At the PBEsol level, Na2CdS2 in Ibam shows an atomic volume of 23.2 Å3/atom.